DFT results

formula  symmetry  system  functional  electron affinity [eV]
TiGe2O6  C2, no. 5  (001) slab, 17.3 Å film  revPBE  4.48